Calculated properties

1. C2H2 adsorbed on Co/Si-terminated CoSi2(110): optB88-vdW//rev-vdW-DF2 (remark: the same calculation in rev-vdW-DF2 missed its lab check on binding energies) harmonic free energy of adsorption at 10 Pa (200 °C) -1.25 eV, harmonic free energy of adsorption at 10 Pa (300 °C) -0.98 eV, harmonic free energy of adsorption at 10 Pa (400 °C) -0.72 eV
2. initially bare hexagonal La2O3(0001), after adsorbing 7.5 HBr per nm², 1.20 nm² cell: r²SCAN+rVV10 (remark: a rebuilt layer, which a real surface needn't reach; from a provisional projection) mean ICOHP of the intact back bonds to O before the modification (lifted surface La bonded to 4 Br of the added atoms) -2.80 eV, mean ICOHP of the intact back bonds to O after the modification (lifted surface La bonded to 4 Br of the added atoms) -4.41 eV
3. α-cristobalite SiO2(101) with 4.9 single silanols per nm², reaction O-Si(SiCl3)(OH)2* + H2O → O-Si(OH)3* + SiHCl3 (co-reactant's ligand exchange; following O-H* + Si2Cl6 → O-Si(SiCl3)Cl2* + HCl and then O-Si(SiCl3)Cl2* + H2O → O-Si(SiCl3)Cl(OH)* + HCl and then O-Si(SiCl3)Cl(OH)* + H2O → O-Si(SiCl3)(OH)2* + HCl; the grafted Si is bonded to one O of the surface; SiCl3 = trichlorosilyl), 1.63 nm² cell: HSE06-D3(BJ)//r²SCAN+rVV10 calculated gap of the thin slab with its surface states (before the step) 6.90 eV, highest occupied level of the slab (before the step, relative to vacuum) -8.38 eV, lowest unoccupied level of the slab (before the step, relative to vacuum) -1.48 eV, calculated gap of the thin slab with its surface states (at the transition state) 4.75 eV, calculated gap of the thin slab with its surface states (after the step, with any gaseous product gone) 7.32 eV, highest occupied level of the slab (after the step, with any gaseous product gone, relative to vacuum) -8.78 eV
4. a-InGaZnO (In:Ga:Zn = 1:3:6), Ga atom (bonded to 4 O; 3.40 Å from the defect) at an O vacancy holding one H (charge -1; as H on metal; the missing O was bonded to 2 Ga and 2 Zn; nearest metals Zn at 1.8 Å, Zn at 2.2 Å, Ga at 2.7 Å, Ga at 3.1 Å and Ga at 3.4 Å): r²SCAN (remark: such values missed their lab check; a learned potential made the glass; it may ionize in a larger cell; metals trap two of the electrons, and in HSE06 such forms are almost never as stable as charge +1) quadrupole coupling C_Q of ⁷¹Ga -20.7 MHz, field-gradient asymmetry η 0.32
5. reaction Co(Me-amd)2* → Co(Me-amd)* + Me-amd* on Co(0001), Me-amd: N,N'-dimethylacetamidinate: optB88-vdW//rev-vdW-DF2 (remark: this method puts whole depositions too far uphill) reaction energy (each species adsorbed separately) 0.07 eV
6. amorphous In-Ga-O with In:Ga = 1:5, O atom (bonded to 3 Ga at 1.80 to 2.00 Å), melt-quench model no. 7, without defects: HSE06 on r²SCAN geometries (remark: such values missed their lab check; a learned potential made the glass) quadrupole coupling C_Q of ¹⁷O 5.55 MHz
7. Si$_3$N$_4$ on polar-face GaN, N atom (bonded to 2 Si at 1.63 to 1.65 Å with an angle of 117°; 2.7 Å from the defect's centre; 3.5 Å into the amorphous Si3N4 from the interface at the Ga face (0001) of GaN) at an N vacancy (charge -1; 5.1 Å into the amorphous Si3N4 from the interface at the Ga face (0001) of GaN) in a stack: HSE (remark: one small model of the interface; includes a wider rearrangement of the stack; atoms move off their sites; a lower structure may be missing) intrinsic-atomic-orbital (IAO) charge of N (ground state) -1.17 e
8. Ti(0001) with 0.8 Br per nm² on its terrace, etch step *TiBr + *Br → TiBr2(g) (the Ti is an adatom, and takes Br from the terrace), 1.19 nm² cell: rev-vdW-DF2//r²SCAN+rVV10 (remark: not checked against measurements; its electronic state is in doubt; other bonds change too; r2SCAN+rVV10's magnetism here may be an artefact; the open-shell product is less sure) reaction energy (to the separated products) 5.04 eV, desorption energy of the gaseous product 4.97 eV, desorption energy of the gaseous product (from its lowest adsorbed form found) 5.06 eV
9. interstitial Si inside the layer in free-standing monolayer WSi2N4: r²SCAN+rVV10 (remark: the same atoms are lower as another defect; not checked against measurements) formation energy when neutral (from diamond-structure Si) 8.77 eV
10. freestanding (001)-oriented monoclinic Hf$_{0.5}$Zr$_{0.5}$O$_2$ (P21/c) thin film with a thickness of 6 cation layers, Hf and Zr in alternate planes, 2×1 cell, bare, doped with 1 Si for Hf per 53 Å² cell, dopants in the outermost cation layer at the face with the lower vacuum level before doping: r²SCAN on r²SCAN+rVV10 geometries (remark: not checked against measurements; includes a lasting rearrangement of the host) solution energy (taking up α-cristobalite and giving off monoclinic HfO2) -0.362 eV per Si, change on doping in the vacuum-level step (face with the higher vacuum level before doping minus face with the lower vacuum level before doping) -0.79 eV
11. gas-phase protolysis Sc(Me-amd)Cp2 + HI → Sc(Me-amd)CpI + CpH, Me-amd: N,N'-dimethylacetamidinate: ωB97X-D3(BJ) Sc-I distance (new bond in the first product) 2.70 Å, Sc-I Mayer bond order (new bond in the first product) 0.96, Hirshfeld charge on the Sc in the first product 0.43 e, H-C distance (new bond in the second product) 1.11 Å, H-C Mayer bond order (new bond in the second product) 0.92
12. TiAl$_3$ (space group #139), Br interstitial, most stable site: Br substituting for Al with the Al atom pushed out, Br with 6 Al and 3 Ti neighbours, Al atoms relaxed off their lattice sites, relative to gaseous Br$_2$: PBEsol on rescaled r²SCAN geometries (remark: not checked against measurements) solution energy (without zero-point energy) 4.25 eV, solution energy (with zero-point energy from r2SCAN) 4.26 eV